{"compound": "shorted Hf0.5Zr0.5O2-based FeCAP (Pca21 phase, (111) orientation) with Ir(111) electrodes", "system": "6 cation planes thick, ordered alloy, fcc Ir strained to fit the film, abrupt single-domain model, polarization counted from cubic fluorite, polarized from bottom to top, with one O vacancy just above cation plane 4 from the bottom (by its place in the cubic fluorite), on a site that is threefold in the bulk, one per 45 Å², neutral cell", "method": "r2SCAN+rVV10", "remark": "not checked against measurements; the defect may be spread over several sites", "shortest vacancy–Zr distance after geometry optimization [angstrom]": 2.11, "shortest vacancy–O distance after geometry optimization [angstrom]": 1.65, "shortest vacancy–Hf distance after geometry optimization [angstrom]": 2.30}